DFT results

We ran HSE on BeCO<sub>3</sub>·H<sub>2</sub>O in Cc and found that its computed lowest direct bandgap is 7.86 eV, its theoretical density is 1.97 g/cm³ and its E<sub>compound</sub> − E<sub>competing</sub> phases is 26 meV per atom.
We ran GGA-PBE on Tm<sub>2</sub>S<sub>3</sub> in R-3c and found that its bulk modulus is 75 GPa.